{"formula": "Cr6MnCoSn4", "sg": "I4mm", "xc": "PET-OMat-S (machine-learned potential)", "isotropic aggregate VS [km/s]": 2.241, "Debye temperature derived from elastic moduli [K]": 298.1}
{"formula": "Cs2PbS4Zn2", "sg": "C2/m", "xc": "DFT-r2SCAN", "isotropic aggregate VS [km/s]": 1.924, "Debye temperature derived from elastic moduli [K]": 209.8}